Computed values

Q: What does r2SCAN meta-GGA give for Mn2Co3Ge in P-3m1, no. 164?
A: The electrons per atom (filled shells, Mn 3d) is 5.8, the band centre from the Fermi level (filled shells, Mn 3d) is -2.21 eV, the electrons per atom (filled shells, Co 3d) is 7.9, the band centre from the Fermi level (filled shells, Co 3d) is -1.86 eV, the electrons per atom (filled shells, Ge 4s) is 1.4 and the band centre from the Fermi level (filled shells, Ge 4s) is -9.92 eV.

Q: What does r²SCAN+U give for AgCoIrF6 in P-31c, no. 163?
A: The electrons per atom (filled shells, F 2p) is 5.6 and the band centre from the valence band top (filled shells, F 2p) is -5.44 eV.

Q: What does r2SCAN meta-GGA give for LaAgSi2 in Cmcm, no. 63?
A: The electrons per atom (filled shells, Si 3p) is 2.9 and the band centre from the Fermi level (filled shells, Si 3p) is -3.47 eV.

Task: estimate the r2SCAN meta-GGA result for Ca3AlO in Pm-3m, no. 221.
Answer: electrons per atom (filled shells, Al 3p) 3.5, band centre from the Fermi level (filled shells, Al 3p) -0.87 eV, electrons per atom (filled shells, O 2p) 5.4 and band centre from the Fermi level (filled shells, O 2p) -4.49 eV